crystal  space group  case  observed  functional  remark  result
ullmannite-type IrBiSe  -  Vac_Bi  -  DD-RSH-CAM  -  (+1/0) charge transition level above the VBM 0.38 eV; (+1/0) charge transition level below the CBM 0.62 eV
3R-tungsten disulfide  -  W_i  -  hybrid DFT (HSE06)  further charges may be stable  (+2/+1) charge transition level above the VBM 0.42 eV; (+2/+1) charge transition level below the CBM 1.18 eV; (+1/0) charge transition level above the VBM 1.00 eV; (+1/0) charge transition level below the CBM 0.60 eV
Nb3Sc11O24  P1, triclinic  Nb_Sc, crystallographic site 1a located at 0.18, 0.36, 0.88  -  DD-RSH-CAM  further charges may be stable  (+1/0) charge transition level above the VBM 4.41 eV; (+1/0) charge transition level below the CBM 1.40 eV
K3Ge(OH)S3·H2O  P-1, triclinic  Sb_Ge  -  r2SCAN with HSE06 band edges  further charges may be stable  (+1/-1) charge transition level above the VBM 2.30 eV; (+1/-1) charge transition level below the CBM 1.97 eV
antimony trisulfide (Sb2S3)  C2/m, monoclinic  Mn_Sb, site multiplicity 4, Wyckoff letter i, coordinates 0.13, 0, 0.49  -  r2SCAN+rVV10 with HSE06 band edges  further charges may be stable  (+1/0) charge transition level above the VBM 0.23 eV
MgB2C2  Cmce, orthorhombic  B_i  -  DD-RSH-CAM  further charges may be stable  (+3/+1) charge transition level above the VBM 0.60 eV; (+3/+1) charge transition level below the CBM 1.38 eV; (+1/0) charge transition level above the VBM 1.10 eV; (+1/0) charge transition level below the CBM 0.88 eV; (0/-1) charge transition level above the VBM 1.11 eV; (0/-1) charge transition level below the CBM 0.87 eV
SiB3  Imma  N on Si's site, site 8i at 0.23 0.25 0.56  -  DD-RSH-CAM  further charges may be stable  (0/-1) charge transition level above the VBM 1.11 eV; (0/-1) charge transition level below the CBM 1.03 eV
α-zinc metaphosphate  -  O_i  -  r2SCAN with HSE06 band edges  further charges may be stable  (+2/+1) charge transition level above the VBM 0.28 eV
amorphous ZrO2  -  Fe on Zr's site, mean over sites  -  hybrid DFT (HSE06)  this method failed its lab check; a learned potential made the glass; the carrier often lies away from the defect  (-2/-3) charge transition level above the VBM 4.98 eV; (-2/-3) charge transition level below the CBM 0.23 eV
ordered Ga0.5Al0.5N  P3m1, trigonal  Al_i  -  r2SCAN with HSE06 band edges  further charges may be stable  (+3/+1) charge transition level above the VBM 2.46 eV; (+3/+1) charge transition level below the CBM 1.76 eV
rhombohedral lanthanum aluminate  R-3c, rhombohedral  Ca_La-Mg_Al  -  PBE0  the host may rearrange around Ca_La–Mg_Al(+2); the host may rearrange around Ca_La–Mg_Al(+1); a level of Ca_La–Mg_Al may be missing  (+2/+1) charge transition level above the VBM 0.54 eV
InBiSe3  R3m, rhombohedral  Vac_Bi  -  hybrid DFT (HSE06)  -  (+1/-3) charge transition level above the VBM 0.48 eV; (+1/-3) charge transition level below the CBM 0.74 eV
diamond cubic silicon  Fd-3m, cubic  Sr_Si  Si (Fd-3m): defect level below the conduction band = 0.28 eV (for Sr, donor), defect level below the conduction band = 0.62 eV (for Sr, donor)  hybrid DFT (HSE06)  -  (+1/0) charge transition level above the VBM 0.43 eV; (+1/0) charge transition level below the CBM 0.72 eV; (0/-1) charge transition level above the VBM 0.65 eV; (0/-1) charge transition level below the CBM 0.50 eV
anti-Ruddlesden-Popper Ba4Sb2O  I4/mmm, tetragonal  Vac_O  -  DD-RSH-CAM  further charges may be stable; The perfect crystal gains by a distortion that a defect or a carrier set off in another calculation, so it is probably unstable at 0 K, and these numbers are for the undistorted form  (+2/+1) charge transition level above the VBM 0.37 eV; (+2/+1) charge transition level below the CBM 0.89 eV
Cu2CdGeTe4  I-42m  Sb on Ge's site  -  hybrid DFT (HSE06)  -  (+1/0) charge transition level above the VBM 0.51 eV; (+1/0) charge transition level below the CBM 0.18 eV
Cu10Te4S13  Cm, monoclinic  H_i  -  hybrid DFT (HSE06)  -  (+1/0) charge transition level above the VBM 0.80 eV; (+1/0) charge transition level below the CBM 0.45 eV; (0/-1) charge transition level above the VBM 0.87 eV; (0/-1) charge transition level below the CBM 0.38 eV
ZrSi2O6  C2/c  Zr vacancy  -  r2SCAN with HSE06 band edges  further charges may be stable  (+2/+1) charge transition level above the VBM 0.48 eV; (+1/0) charge transition level above the VBM 1.14 eV
BiCa2SrN  P4/mmm, tetragonal  Vac_Bi  -  DD-RSH-CAM  further charges may be stable  (+2/+1) charge transition level above the VBM 0.10 eV; (+2/+1) charge transition level below the CBM 0.73 eV; (+1/0) charge transition level above the VBM 0.83 eV; (+1/0) charge transition level below the CBM 0.00 eV
AlIn2As3  I-4m2, tetragonal  Vac_As, Wyckoff position 2c at (0, 0.5, 0.25)  -  DD-RSH-CAM  further charges may be stable  (+1/-1) charge transition level above the VBM 0.75 eV; (+1/-1) charge transition level below the CBM 0.50 eV
zinc-blende Ge0.5Si0.5  -  Ag_Ge  -  hybrid DFT (HSE06)  -  (-1/-2) charge transition level above the VBM 0.94 eV; (-1/-2) charge transition level below the CBM 0.16 eV
GaLa3O6  Cmc21, orthorhombic  Ga_i  -  hybrid DFT (HSE06)  further charges may be stable  (+1/-1) charge transition level above the VBM 4.09 eV; (+1/-1) charge transition level below the CBM 1.39 eV; (-1/-2) charge transition level above the VBM 4.26 eV; (-1/-2) charge transition level below the CBM 1.22 eV
MoCu2Se4  P-42m, tetragonal  Mn_Cu  -  r2SCAN+rVV10 with HSE06 band edges  -  (+1/0) charge transition level above the VBM 0.18 eV; (+1/0) charge transition level below the CBM 1.17 eV
BaZn2(PO4)2  P21/c  O vacancy, site 4e at 0.44 0.65 0.62  -  DD-RSH-CAM  further charges may be stable  (+2/0) charge transition level above the VBM 4.50 eV; (+2/0) charge transition level below the CBM 4.40 eV
Y7LaO12  C2/c, monoclinic  Ni_Y, Wyck. 8f, x/a = 0.22, y/b = 0.25, z/c = 0.72  -  r2SCAN with HSE06 band edges  further charges may be stable  (+3/+2) charge transition level above the VBM 0.51 eV